{"compound": "wurtzite CdTe", "space_group": "P63mc", "system": "neutral Cd vacancy, 36-atom cell, Te-rich", "method": "DFT-PBEsol", "formation energy [eV]": 1.72}
{"compound": "monoclinic PdNiSi2", "space_group": "P2_1/m, No. 11", "system": "neutral Ni_i, 32-atom supercell, elemental reference states", "method": "DFT-r2SCAN", "remark": "doubtful: it includes the strain energy of another functional's geometry", "formation energy [eV]": -0.15}